According to r2SCAN+rVV10 with HSE06 band edges, a film of P-3m1 actinium oxide (0001) on I-42d silica(110), fit 2 has an E_v(Ac₂O₃) - E_v(SiO₂) of 3.25 eV and an E_c(Ac₂O₃) - E_c(SiO₂) of 0.304 eV.
At the r2SCAN+rVV10 with HSE06 band edges level, a film of P-4m2 Si₃Ge(110) [diamond structure (100)] on Pa-3 SrN₂O₆(100) shows an E_v(Si₃Ge) - E_v(SrN₂O₆) of 4.62 eV and an E_c(Si₃Ge) - E_c(SrN₂O₆) of -0.333 eV.
At the r2SCAN+rVV10 with HSE06 band edges level, a film of P6₃/mmc molybdenum diselenide (0001) on R-3m antimony telluride (0001) shows an E_v(MoSe₂) - E_v(Sb₂Te₃) of -0.458 eV and an E_c(MoSe₂) - E_c(Sb₂Te₃) of 0.731 eV.
According to r2SCAN+rVV10 with HSE06 band edges, a film of P2₁/m PbTi₃O₇(101) on R-3m RbYS₂(11-20) has an E_v(PbTi₃O₇) - E_v(RbYS₂) of -1.16 eV and an E_c(PbTi₃O₇) - E_c(RbYS₂) of -1.09 eV.
At the r2SCAN+rVV10 with HSE06 band edges level, a film of P4₁2₁2 silica(001) on P4₂/mnm tin dioxide (100) shows an E_v(SiO₂) - E_v(SnO₂) of 0.0324 eV and an E_c(SiO₂) - E_c(SnO₂) of 4.74 eV.
According to r2SCAN+rVV10 with HSE06 band edges, a film of P6/mmm lithium nitride (11-20) on Cmc2₁ potassium trisulfide (110), fit 2 has an E_v(Li₃N) - E_v(K₂S₃) of 1.34 eV and an E_c(Li₃N) - E_c(K₂S₃) of 0.976 eV.
At the r2SCAN+rVV10 with HSE06 band edges level, a film of P-1 In₄Sn₃O₁₂(01-1) on P6₃/mmc molybdenum ditelluride (0001) shows an E_v(In₄Sn₃O₁₂) - E_v(MoTe₂) of -2.53 eV and an E_c(In₄Sn₃O₁₂) - E_c(MoTe₂) of -0.954 eV.
At the r2SCAN+rVV10 with HSE06 band edges level, a film of P-3m1 SrMg₂Sb₂(10-11) on Fd-3m silicon(110) shows an E_v(SrMg₂Sb₂) - E_v(Si) of 0.0185 eV and an E_c(SrMg₂Sb₂) - E_c(Si) of 0.198 eV.
According to r2SCAN+rVV10 with HSE06 band edges, F-43m GaAs(110) on Imma SiB3(110) has an E_v(GaAs) - E_v(SiB₃) of 0.780 eV and an E_c(GaAs) - E_c(SiB₃) of -0.104 eV.
At the r2SCAN+rVV10 with HSE06 band edges level, a film of P3₂21 silica(01-11) on Immm K₂PtS₂(001) shows an E_v(SiO₂) - E_v(K₂PtS₂) of -5.13 eV and an E_c(SiO₂) - E_c(K₂PtS₂) of 0.328 eV.
When the interface of Si with ZrO2 is measured, the valence band offset is 3.15 eV (in size, (001) face, face is that of the Si substrate) and the conduction band offset is 1.98 eV (in size, (001) face, face is that of the Si substrate). At the r2SCAN+rVV10 with HSE06 band edges level, a film of Fd-3m silicon(100) on P4₂/nmc zirconia(100) shows an E_v(Si) - E_v(ZrO₂) of 4.31 eV and an E_c(Si) - E_c(ZrO₂) of -0.270 eV.
According to r2SCAN+rVV10 with HSE06 band edges, a film of C2/m protactinium oxytribromide (001) on P2₁/c zinc diarsenide (010) has an E_v(PaOBr₃) - E_v(ZnAs₂) of -2.09 eV and an E_c(PaOBr₃) - E_c(ZnAs₂) of -0.169 eV.
According to r2SCAN+rVV10 with HSE06 band edges, a film of I4₁/amd hafnium silicate (100) on Fd-3m silicon(111) has an E_v(HfSiO₄) - E_v(Si) of -5.05 eV and an E_c(HfSiO₄) - E_c(Si) of 1.13 eV.
According to r2SCAN+rVV10 with HSE06 band edges, a film of C2/m arsenic telluride (201) on F-43m cadmium selenide (110) has an E_v(As₂Te₃) - E_v(CdSe) of 0.684 eV and an E_c(As₂Te₃) - E_c(CdSe) of -0.0415 eV.
According to r2SCAN+rVV10 with HSE06 band edges, a film of R-3m thallium bismuth sulfide (01-12) on Pnma copper antimony disulfide (001) has an E_v(TlBiS₂) - E_v(CuSbS₂) of 0.519 eV and an E_c(TlBiS₂) - E_c(CuSbS₂) of -0.724 eV.
According to r2SCAN+rVV10 with HSE06 band edges, a film of P2₁3 ruthenium monosilicide (110) on C2/c niobium pentoxide (001) has an E_v(RuSi) - E_v(Nb₂O₅) of 3.48 eV and an E_c(RuSi) - E_c(Nb₂O₅) of 0.0724 eV.